We ran PBE on SnSi3O8 [P3m1] and found that its unit cell dimension a is 5.464 Å, its c-axis lattice parameter is 9.196 Å, its mass density is 2.312 g/cc and its mean nearest-neighbour (NN) spacing is 1.640 Å.

When cubic calcium zirconate [Pm-3m] is calculated with PBE, the Hill-averaged shear modulus G_H is 84.92 GPa, the Young's modulus E in the Hill approximation is 215.4 GPa, the c11 is 324.3 GPa, the c12 is 70.43 GPa and the c44 is 64.56 GPa. Measurements on CaZrO3 (Pnma) find a Young's modulus of 180 GPa (ceramic).

We ran WC on GeBiSbSe4 [I-4m2] and found that its average volume per atom is 26.9 Å³ per atom.

When Cd4Se3S [P-43m] (+1% biaxial strain in the (001) plane) is calculated with CHGNet 0.3.0 (machine-learned potential), the E(ε) − E(0) is 0.334 meV/atom and the mean in-plane stress (negative in compression) is 0.224 GPa.